{"formula": "amorphous Si3N4 with 4.3 NH2 and 4.3 NH per nm²", "case": "reaction N-H* + AlH3(NMe3) → N-AlH2(NMe3)* + H2 (AlH3(NMe3) = trihydrido(trimethylamine)aluminium), 1.16 nm² cell", "xc": "r²SCAN+rVV10", "remark": "its edge-sharing tetrahedra may be unusually reactive; one patch of a glass that a learned potential made; the slab has a lower form", "Al–N bond length of the newly formed bond in the product [Å]": 1.82}